Calculated properties

Formula, Space group, Theory, Remark, Result
hexagonal Al3Cu3Pt2, P-62m, SevenNet-l3i5 (machine-learned potential), -, volume 14 Å³/atom
tetragonal Ru5TaSi4, P4/mmm, DFT-HSE06, without LO-TO splitting, top optical phonon 468 cm-1